First-principles data

Ag1 Cd1 La1 P2 (P3m1) was studied in vdW-DF-cx, where its theoretical direct band gap equals 0.778 eV.
Ag1 Al1 Cl6 Cs2 (Fm-3m) was studied in DFT-PBEsol, where its minimum optical phonon frequency ω_min at the Γ point (imaginary modes negative) equals 54.04 cm^-1, its average high-frequency dielectric constant equals 3.562, its static refractive index n(0) averaged over directions equals 1.887 and its refractive index difference ne − no equals 0.000.
F6 Pd1 Sr1 (Fm-3m) (+3% biaxial strain parallel to (001)) was studied in DFT (LDA), where its mean atomic volume equals 20 Å3/atom.
Within DFT-PBEsol, Ba1 O3 Pd1 (P6_3mc) is found to have a static k value of 15.
Within SCAN, Heusler TaNi2Al is found to have a density of electronic states g(E) within roughly 0.2 eV on either side of the Fermi level of 0.532 states/eV per atom and an avg. Fermi velocity vF of 4.019 10⁵ m/s.
B2 Rh3 Sc1 (P6/mmm) was studied in DFT (LDA), where its heat of formation equals -0.7 eV atom⁻¹.
Cd1 Mg1 S4 Zn2 (Cm) was studied in DFT-PBEsol, where its static k value equals 9.
KAuS2 (P4/mbm) was studied in DFT-HSE06, where its heat of formation equals -0.6 eV atom⁻¹.